{"compound": "ScNi₅In₇", "space_group": "Imm2, orthorhombic", "method": "r2SCAN", "mean Bader basin volume (Sc) [Å³]": 12.8, "mean Bader basin volume (Ni) [Å³]": 14.4, "mean Bader basin volume (In) [Å³]": 19.7}
{"compound": "C₆H₁₀GdN₃O₁₁P₂", "space_group": "C2/c, monoclinic", "method": "r2SCAN+rVV10", "energy above hull [meV/atom]": 302, "cohesive energy [eV/atom]": 4.88, "density [g/cm³]": 2.51}
{"compound": "Zr3Te", "space_group": "P21/m", "method": "r2SCAN", "permittivity at 633 nm (ε1)": 3.1, "permittivity at 633 nm (ε2)": 21}
{"compound": "K₃GaBi₂", "space_group": "Ibam, orthorhombic", "method": "r2SCAN+rVV10", "volume [Å³ per atom]": 39.5}
{"compound": "MoCr2", "space_group": "Cmcm", "method": "r2SCAN", "electrons per atom (filled shells, Mo 4d)": 5.2, "band centre from the Fermi level (filled shells, Mo 4d) [eV]": -2.84, "electrons per atom (filled shells, Cr 3d)": 5.0, "band centre from the Fermi level (filled shells, Cr 3d) [eV]": -2.37}
{"compound": "IrCu₂Zn", "space_group": "I4̄m2, tetragonal", "method": "r2SCAN", "permittivity at 633 nm (ε1)": -5.6, "permittivity at 633 nm (ε2)": 22}
{"compound": "KAsBrF₃", "space_group": "P1̄, triclinic", "method": "r2SCAN", "mean Bader charge (K) [e]": 0.90, "mean Bader charge (As) [e]": 1.94, "mean Bader charge (Br) [e]": -0.67, "mean Bader charge (F) [e]": -0.72}
{"compound": "Rb₃NaIrO₄", "space_group": "C2/c, monoclinic", "method": "r2SCAN", "electron effective mass [electron masses]": 30.00}